Relaxed structures from a DFT study of an N vacancy near the interface of pseudomorphic Al0.5Ga0.5N on GaN(0001)

They can include metastable forms and reference structures, such as a clean host or a free molecule. Learned potentials proposed many of the starting structures, and made any amorphous part.

A periodic cell (Al80Ga240N319, charge -1), relaxed in HSE06:
639
Lattice="12.7344 11.0283 0 -12.7344 11.0283 0 0 0 25.6158" pbc="T T T"
N 0.004 1.839 0.726
N -4.775 4.592 0.685
N -1.587 4.595 0.728
N 1.591 4.593 0.676
N 4.78 4.593 0.718
N -6.367 7.349 0.683
N -3.178 7.35 0.729
N 0.001 7.349 0.68
N 3.188 7.352 0.72
N 6.37 7.351 0.674
N -11.138 10.11 0.725
N -7.959 10.106 0.68
N -4.771 10.107 0.725
N -1.59 10.105 0.683
N 1.596 10.108 0.725
N 4.775 10.108 0.676
N 7.965 10.111 0.722
N 11.144 10.109 0.68
N -9.551 12.862 0.676
N -6.362 12.862 0.719
N -3.182 12.862 0.678
N 0.006 12.864 0.727
N 3.184 12.862 0.683
N 6.371 12.865 0.727
N 9.551 12.865 0.683
N -4.772 15.619 0.672
N -1.585 15.623 0.722
N 1.593 15.62 0.682
N 4.78 15.622 0.729
N -3.175 18.382 0.719
N 0.002 18.379 0.68
N 3.189 18.38 0.727
Ga -3.185 3.673 1.339
Ga 3.179 3.671 1.328
Ga -4.777 6.428 1.339
Ga 1.59 6.428 1.333
Ga 4.785 6.434 1.34
Ga -9.544 9.192 1.349
Ga -6.37 9.185 1.336
Ga 0 9.184 1.34
Ga 3.192 9.191 1.346
Ga 6.365 9.189 1.328
Ga 9.559 9.193 1.346
Ga -11.136 11.95 1.349
Ga -7.962 11.943 1.332
Ga -4.767 11.947 1.346
Ga -1.593 11.941 1.335
Ga 4.773 11.941 1.338
Ga 11.141 11.945 1.338
Ga -6.357 14.703 1.337
Ga -3.184 14.699 1.33
Ga 0.009 14.704 1.349
Ga 3.182 14.698 1.338
Ga -4.774 17.456 1.324
Ga -1.582 17.463 1.345
Ga 1.59 17.457 1.336
Ga -0.002 20.215 1.335
Ga 0.009 3.679 1.351
Ga -1.581 6.435 1.354
Ga -3.175 9.19 1.35
Ga 1.601 11.945 1.353
Ga 7.967 11.949 1.351
Ga 6.375 14.704 1.353
Ga 4.783 17.462 1.351
N -3.179 3.674 3.3
N 0.009 3.678 3.307
N 3.181 3.67 3.285
N -4.771 6.428 3.3
N -1.58 6.432 3.31
N 1.597 6.429 3.29
N 4.789 6.429 3.292
N -9.545 9.189 3.304
N -6.365 9.185 3.296
N -3.175 9.186 3.305
N 0.007 9.183 3.301
N 3.192 9.186 3.298
N 6.371 9.193 3.285
N 9.559 9.191 3.3
N -11.138 11.947 3.304
N -7.957 11.943 3.291
N -4.766 11.941 3.299
N -1.586 11.94 3.295
N 1.601 11.94 3.308
N 4.778 11.94 3.299
N 7.966 11.948 3.306
N 11.147 11.947 3.299
N -6.353 14.696 3.287
N -3.175 14.697 3.289
N 0.01 14.699 3.303
N 3.187 14.697 3.299
N 6.374 14.7 3.309
N -4.762 17.455 3.279
N -1.58 17.459 3.299
N 1.596 17.456 3.296
N 4.782 17.458 3.307
N 0.003 20.216 3.296
Ga 0.005 1.84 3.939
Ga -4.77 4.591 3.942
Ga -1.584 4.592 3.941
Ga 1.601 4.599 3.943
Ga 4.783 4.58 3.908
Ga -6.361 7.349 3.939
Ga -3.176 7.346 3.938
Ga 0.015 7.346 3.949
Ga 3.192 7.347 3.926
Ga 6.386 7.354 3.912
Ga -11.139 10.108 3.934
Ga -7.953 10.108 3.936
Ga -4.77 10.103 3.933
Ga -1.582 10.103 3.939
Ga 1.603 10.098 3.945
Ga 4.779 10.101 3.942
Ga 7.963 10.107 3.933
Ga 11.149 10.11 3.938
Ga -9.545 12.866 3.935
Ga -6.361 12.859 3.926
Ga -3.175 12.861 3.933
Ga 0.007 12.858 3.935
Ga 3.191 12.859 3.943
Ga 6.368 12.859 3.94
Ga 9.557 12.866 3.941
Ga -4.765 15.619 3.924
Ga -1.585 15.618 3.93
Ga 1.599 15.619 3.938
Ga 4.779 15.618 3.938
Ga -3.174 18.378 3.926
Ga 0.008 18.379 3.936
Ga 3.188 18.377 3.935
N 0.008 1.846 5.899
N -4.771 4.588 5.899
N -1.582 4.592 5.899
N 1.605 4.605 5.9
N 4.788 4.563 5.852
N -6.36 7.347 5.896
N -3.174 7.344 5.896
N 0.024 7.343 5.907
N 3.208 7.338 5.874
N 6.404 7.358 5.854
N -11.138 10.109 5.893
N -7.954 10.106 5.893
N -4.768 10.099 5.891
N -1.583 10.101 5.894
N 1.61 10.091 5.903
N 4.775 10.094 5.899
N 7.966 10.108 5.89
N 11.151 10.113 5.895
N -9.545 12.863 5.891
N -6.357 12.852 5.881
N -3.174 12.858 5.889
N 0.01 12.856 5.893
N 3.192 12.856 5.9
N 6.366 12.855 5.9
N 9.556 12.866 5.898
N -4.761 15.617 5.877
N -1.58 15.618 5.888
N 1.601 15.618 5.895
N 4.78 15.616 5.896
N -3.164 18.381 5.882
N 0.012 18.38 5.892
N 3.19 18.377 5.893
Ga -3.174 3.676 6.535
Ga 0.018 3.686 6.545
Ga 3.192 3.677 6.525
Ga -4.767 6.427 6.532
Ga -1.575 6.431 6.537
Ga 4.818 6.409 6.459
Ga -9.547 9.188 6.528
Ga -6.362 9.186 6.528
Ga -3.176 9.182 6.531
Ga 0.011 9.182 6.538
Ga 6.373 9.184 6.525
Ga 9.557 9.189 6.527
Ga -11.137 11.949 6.531
Ga -7.953 11.946 6.526
Ga -4.767 11.938 6.525
Ga -1.583 11.939 6.529
Ga 1.601 11.93 6.535
Ga 4.778 11.926 6.545
Ga 7.964 11.943 6.533
Ga 11.152 11.952 6.533
Ga -6.353 14.693 6.51
Ga -3.173 14.698 6.521
Ga 0.009 14.695 6.528
Ga 3.19 14.693 6.533
Ga 6.37 14.693 6.535
Ga -4.756 17.457 6.51
Ga -1.58 17.457 6.524
Ga 1.6 17.457 6.528
Ga 4.781 17.455 6.53
Ga 0.006 20.218 6.529
Ga 1.632 6.442 6.566
Ga 3.196 9.153 6.563
N 4.901 6.363 8.359
N -3.175 3.678 8.491
N 0.026 3.699 8.507
N 3.189 3.681 8.479
N -4.772 6.426 8.489
N -1.575 6.434 8.491
N 1.66 6.465 8.528
N 3.191 9.119 8.526
N -9.551 9.189 8.488
N -6.368 9.186 8.485
N -3.182 9.181 8.488
N 0.001 9.187 8.486
N 6.369 9.186 8.479
N 9.558 9.194 8.486
N -7.957 11.947 8.483
N -4.765 11.933 8.482
N -1.586 11.94 8.484
N 1.598 11.927 8.489
N 4.772 11.913 8.504
N 7.962 11.945 8.491
N -11.139 11.952 8.489
N 11.153 11.959 8.491
N -6.333 14.673 8.463
N -3.166 14.695 8.476
N 0.01 14.695 8.486
N 3.188 14.691 8.489
N 6.367 14.689 8.494
N -4.727 17.451 8.461
N -1.572 17.458 8.482
N 1.6 17.457 8.485
N 4.778 17.454 8.489
N 0.004 20.221 8.486
Ga 0.01 1.859 9.13
Ga -4.774 4.587 9.124
Ga -1.582 4.601 9.131
Ga 4.81 4.57 9.084
Ga -6.364 7.348 9.12
Ga -3.175 7.344 9.127
Ga 6.411 7.337 9.081
Ga 0.031 7.353 9.136
Ga -11.142 10.116 9.122
Ga -7.958 10.111 9.118
Ga -4.773 10.1 9.122
Ga -1.587 10.103 9.123
Ga 1.603 10.078 9.137
Ga 7.953 10.102 9.122
Ga 11.148 10.118 9.12
Ga 3.185 12.848 9.127
Ga 6.357 12.844 9.13
Ga -9.546 12.879 9.12
Ga -6.356 12.853 9.118
Ga -3.176 12.86 9.116
Ga 0.007 12.853 9.124
Ga 9.553 12.868 9.123
Ga -4.758 15.617 9.103
Ga -1.582 15.619 9.117
Ga 1.599 15.617 9.12
Ga 4.775 15.614 9.124
Ga -3.163 18.379 9.117
Ga 0.011 18.382 9.118
Ga 3.187 18.379 9.122
Ga 1.624 4.641 9.162
Ga 3.376 7.246 9.239
Ga 4.754 10.06 9.161
N 4.801 4.554 11.041
N 6.425 7.352 11.035
N 0.005 1.883 11.089
N -4.788 4.583 11.081
N -1.601 4.6 11.09
N 1.625 4.742 11.119
N -3.218 7.348 11.085
N -6.38 7.354 11.076
N -0.079 7.382 11.076
N 4.667 10.007 11.118
N -11.151 10.123 11.082
N -7.968 10.121 11.075
N -4.793 10.106 11.081
N -1.628 10.126 11.079
N 7.932 10.105 11.081
N 11.141 10.128 11.077
N 1.522 10.151 11.081
N 6.331 12.829 11.09
N -9.559 12.895 11.076
N -6.366 12.858 11.076
N -3.189 12.872 11.073
N -0.019 12.881 11.083
N 3.176 12.861 11.083
N 9.542 12.868 11.079
N -4.761 15.622 11.06
N -1.593 15.631 11.078
N 1.595 15.626 11.078
N 4.767 15.618 11.084
N -3.17 18.386 11.076
N 0.007 18.39 11.075
N 3.177 18.384 11.082
Ga 4.702 6.483 11.436
Ga -3.189 3.675 11.722
Ga 0.035 3.749 11.714
Ga 3.179 3.727 11.708
Ga -4.798 6.424 11.72
Ga -1.616 6.439 11.716
Ga -9.557 9.2 11.706
Ga -6.383 9.192 11.717
Ga -3.202 9.189 11.71
Ga -0.043 9.207 11.723
Ga 6.323 9.166 11.706
Ga 9.54 9.198 11.7
Ga -4.778 11.947 11.706
Ga 4.728 11.876 11.724
Ga 7.947 11.94 11.709
Ga -11.143 11.971 11.707
Ga -7.971 11.965 11.712
Ga -1.606 11.954 11.719
Ga 1.575 11.958 11.714
Ga 11.145 11.97 11.717
Ga -6.357 14.707 11.695
Ga -3.185 14.706 11.711
Ga -0.003 14.713 11.707
Ga 3.178 14.694 11.721
Ga 6.353 14.681 11.708
Ga -4.768 17.458 11.705
Ga -1.586 17.47 11.705
Ga 1.588 17.463 11.718
Ga 4.768 17.46 11.708
Ga -0.008 20.227 11.716
Ga 1.625 6.707 11.805
Ga 2.965 9.011 11.793
N 4.752 6.485 13.528
N -3.224 3.661 13.691
N 0.02 3.702 13.669
N 3.141 3.671 13.68
N -4.823 6.416 13.689
N -1.586 6.457 13.675
N -9.53 9.213 13.662
N -6.411 9.177 13.686
N -3.172 9.212 13.668
N -0.057 9.183 13.701
N 3.189 9.243 13.749
N 6.322 9.18 13.678
N 9.572 9.213 13.657
N -7.999 11.938 13.681
N -1.636 11.939 13.69
N 4.733 11.933 13.693
N 11.106 11.936 13.685
N -11.119 11.973 13.663
N -4.756 11.972 13.663
N 1.604 11.978 13.673
N 7.981 11.966 13.664
N -6.345 14.735 13.652
N -3.221 14.694 13.682
N 0.021 14.732 13.664
N 3.144 14.689 13.69
N 6.387 14.721 13.664
N -4.818 17.448 13.673
N 1.554 17.449 13.687
N -1.569 17.486 13.661
N 4.795 17.481 13.664
N -0.037 20.207 13.685
N 1.514 6.417 13.777
Ga 4.76 4.643 14.22
Al 6.322 7.349 14.207
Ga -0.006 1.85 14.275
Al -4.788 4.595 14.267
Ga -1.599 4.604 14.284
Al 1.576 4.604 14.274
Al -6.381 7.355 14.267
Ga -3.201 7.358 14.285
Al -0.032 7.362 14.297
Ga 3.162 7.364 14.273
Ga -11.148 10.12 14.277
Al -7.971 10.118 14.263
Ga -4.788 10.118 14.28
Al -1.612 10.117 14.273
Ga 1.565 10.126 14.304
Al 4.76 10.115 14.273
Ga 7.945 10.107 14.271
Al 11.132 10.114 14.261
Al -9.558 12.882 14.259
Ga -6.378 12.883 14.271
Al -3.197 12.874 14.265
Ga -0.012 12.877 14.283
Al 3.17 12.866 14.271
Ga 6.357 12.865 14.276
Al 9.54 12.868 14.265
Al -4.787 15.631 14.255
Ga -1.599 15.633 14.277
Al 1.583 15.627 14.267
Ga 4.769 15.625 14.28
Ga -3.197 18.387 14.27
Al -0.01 18.386 14.264
Ga 3.177 18.387 14.279
N 6.313 7.332 16.126
N 0.019 1.858 16.238
N -4.818 4.579 16.165
N -1.574 4.616 16.246
N 1.549 4.572 16.176
N 4.795 4.628 16.203
N -6.411 7.338 16.165
N -0.058 7.346 16.192
N -3.172 7.374 16.246
N 3.205 7.37 16.246
N -11.122 10.132 16.237
N -8.001 10.096 16.161
N -4.76 10.133 16.241
N -1.643 10.1 16.171
N 4.741 10.1 16.175
N 7.979 10.127 16.233
N 11.102 10.094 16.159
N 9.509 12.85 16.164
N -9.59 12.854 16.159
N -6.349 12.891 16.233
N -3.228 12.856 16.163
N 0.016 12.892 16.244
N 3.141 12.852 16.17
N 6.388 12.887 16.239
N -4.815 15.61 16.154
N -1.572 15.646 16.238
N 1.551 15.61 16.165
N 4.796 15.644 16.241
N -3.166 18.402 16.232
N -0.041 18.367 16.162
N 3.204 18.402 16.239
N 1.597 10.138 16.263
Ga -3.202 3.673 16.806
Al -0.004 3.682 16.804
Ga 3.173 3.682 16.791
Ga -4.797 6.431 16.808
Al -1.604 6.44 16.812
Ga 1.571 6.432 16.795
Al 4.768 6.441 16.792
Al -9.554 9.199 16.799
Ga -6.388 9.19 16.805
Al -3.193 9.199 16.805
Ga -0.028 9.195 16.82
Al 3.178 9.198 16.791
Ga 6.348 9.18 16.791
Al 9.546 9.197 16.794
Ga -7.977 11.949 16.799
Ga 4.759 11.946 16.808
Ga 11.126 11.945 16.802
Al -11.144 11.958 16.797
Al -4.782 11.958 16.798
Ga -1.613 11.95 16.808
Al 1.585 11.959 16.81
Al 7.954 11.95 16.797
Al -6.377 14.72 16.781
Ga -3.204 14.707 16.801
Al -0.005 14.714 16.802
Ga 3.166 14.702 16.807
Al 6.364 14.709 16.802
Ga -4.804 17.464 16.784
Al -1.598 17.471 16.796
Ga 1.574 17.461 16.805
Al 4.771 17.468 16.802
Ga -0.017 20.219 16.802
N 0.025 3.697 18.7
N -1.571 6.454 18.706
N 4.805 6.456 18.691
N -9.523 9.213 18.695
N -3.159 9.214 18.701
N 3.21 9.215 18.694
N 9.579 9.213 18.692
N -11.114 11.971 18.694
N -4.749 11.972 18.695
N 1.618 11.975 18.705
N 7.986 11.969 18.695
N -6.342 14.73 18.682
N 0.027 14.73 18.698
N 6.394 14.727 18.698
N -1.565 17.486 18.693
N 4.802 17.484 18.698
N -3.224 3.659 18.767
N 3.15 3.662 18.758
N -4.816 6.417 18.769
N 1.551 6.418 18.765
N -6.407 9.175 18.766
N -0.043 9.178 18.779
N 6.33 9.171 18.758
N -7.997 11.932 18.762
N -1.632 11.934 18.769
N 4.738 11.934 18.77
N 11.104 11.931 18.764
N -3.223 14.691 18.762
N 3.146 14.691 18.768
N -4.816 17.448 18.752
N 1.554 17.447 18.766
N -0.037 20.204 18.763
Ga 0.002 1.845 19.332
Al -4.788 4.594 19.335
Ga -1.592 4.601 19.336
Al 1.581 4.596 19.326
Ga 4.778 4.605 19.327
Al -6.38 7.352 19.334
Ga -3.185 7.36 19.338
Al -0.013 7.351 19.333
Ga 3.184 7.36 19.324
Al 6.355 7.351 19.327
Ga -11.14 10.119 19.331
Al -7.971 10.11 19.331
Ga -4.776 10.119 19.334
Al -1.607 10.111 19.338
Ga 1.594 10.118 19.332
Al 4.764 10.107 19.326
Ga 7.96 10.114 19.327
Al 11.13 10.109 19.33
Al -9.562 12.869 19.327
Ga -6.367 12.878 19.326
Al -3.197 12.868 19.331
Ga 0 12.876 19.336
Al 3.172 12.867 19.336
Ga 6.37 12.873 19.334
Al 9.538 12.864 19.331
Al -4.79 15.626 19.322
Ga -1.591 15.633 19.331
Al 1.58 15.624 19.334
Ga 4.778 15.631 19.335
Ga -3.185 18.388 19.325
Al -0.012 18.381 19.33
Ga 3.185 18.389 19.334
N -4.814 4.576 21.229
N 1.553 4.576 21.222
N -6.407 7.334 21.228
N -0.04 7.333 21.228
N 6.329 7.334 21.221
N -7.998 10.091 21.225
N -1.633 10.092 21.231
N 4.738 10.091 21.222
N 11.104 10.091 21.224
N -9.59 12.848 21.222
N -3.223 12.849 21.225
N 3.145 12.849 21.229
N 9.512 12.847 21.226
N -4.815 15.606 21.218
N 1.554 15.606 21.227
N -0.038 18.363 21.224
N 0.027 1.856 21.295
N -1.566 4.613 21.299
N 4.803 4.614 21.291
N -3.159 7.372 21.3
N 3.211 7.371 21.291
N -11.116 10.129 21.294
N -4.75 10.129 21.297
N 1.619 10.129 21.297
N 7.986 10.129 21.292
N -6.341 12.887 21.29
N 0.026 12.887 21.298
N 6.395 12.886 21.297
N -1.565 15.643 21.294
N 4.803 15.643 21.298
N -3.157 18.4 21.29
N 3.211 18.4 21.296
Ga -3.197 3.671 21.865
Al 0.002 3.681 21.863
Ga 3.17 3.673 21.858
Ga -4.79 6.428 21.866
Al -1.59 6.437 21.866
Ga 1.579 6.429 21.858
Al 4.777 6.438 21.859
Al -9.549 9.195 21.864
Ga -6.381 9.186 21.864
Al -3.183 9.195 21.867
Ga -0.013 9.186 21.862
Al 3.186 9.194 21.86
Ga 6.354 9.186 21.858
Al 9.553 9.195 21.86
Ga -7.973 11.944 21.859
Ga -1.606 11.944 21.864
Ga 4.763 11.942 21.861
Ga 11.129 11.943 21.862
Al -11.14 11.952 21.862
Al -4.774 11.953 21.862
Al 1.594 11.952 21.865
Al 7.961 11.951 21.863
Al -6.365 14.71 21.859
Ga -3.198 14.702 21.858
Al 0.002 14.71 21.865
Ga 3.171 14.7 21.865
Al 6.369 14.708 21.867
Ga -4.789 17.458 21.857
Al -1.59 17.467 21.861
Ga 1.578 17.458 21.863
Al 4.777 17.466 21.866
Ga -0.013 20.215 21.861
N -3.218 3.657 23.825
N 0.034 3.697 23.759
N 3.149 3.656 23.818
N -4.81 6.413 23.826
N 1.557 6.414 23.819
N -1.558 6.453 23.762
N 4.811 6.454 23.755
N -9.516 9.211 23.76
N -6.402 9.17 23.823
N -3.149 9.21 23.763
N -0.034 9.171 23.822
N 3.219 9.211 23.757
N 6.334 9.172 23.818
N 9.586 9.212 23.756
N -7.994 11.927 23.818
N -1.626 11.928 23.823
N 4.741 11.928 23.821
N 11.108 11.929 23.822
N -11.108 11.968 23.758
N -4.74 11.967 23.758
N 1.627 11.968 23.761
N 7.994 11.969 23.759
N -6.332 14.724 23.754
N -3.217 14.685 23.817
N 0.036 14.725 23.76
N 3.15 14.685 23.825
N 6.402 14.725 23.763
N -4.808 17.442 23.817
N 1.558 17.442 23.823
N -1.556 17.482 23.757
N 4.81 17.482 23.762
N -0.034 20.2 23.821
Ga 0.005 1.842 24.389
Al -4.779 4.592 24.401
Ga -1.586 4.598 24.391
Al 1.588 4.593 24.394
Ga 4.781 4.598 24.383
Al -6.371 7.35 24.4
Ga -3.178 7.354 24.392
Al -0.003 7.35 24.397
Ga 3.189 7.355 24.384
Al 6.364 7.351 24.392
Ga -11.138 10.113 24.389
Al -7.963 10.107 24.397
Ga -4.77 10.112 24.389
Al -1.595 10.106 24.399
Ga 1.597 10.112 24.389
Al 4.771 10.107 24.394
Ga 7.965 10.113 24.386
Al 11.139 10.108 24.397
Al -9.555 12.864 24.394
Ga -6.362 12.869 24.384
Al -3.187 12.864 24.395
Ga 0.006 12.869 24.39
Al 3.18 12.863 24.399
Ga 6.372 12.869 24.39
Al 9.547 12.864 24.399
Al -4.778 15.621 24.391
Ga -1.586 15.627 24.386
Al 1.589 15.621 24.399
Ga 4.781 15.626 24.392
Ga -3.177 18.385 24.384
Al -0.003 18.379 24.397
Ga 3.189 18.384 24.39
